rhombohedral Sr3In3Sn2GeH3 [R3, rhombohedral] was studied in DFT (PBEsol), where its polycrystalline longitudinal sound velocity equals 3.809 km/s, its transverse sound velocity vt of the polycrystalline aggregate equals 2.290 km/s and its Debye temperature from elastic constants equals 266.0 K.
Within DFT (PBEsol), the orthorhombic RuCoNi (010) surface [Pmm2, orthorhombic] (8.9-Å-thick slab) is found to have a magnetic moment of 0.59 μ_B/atom.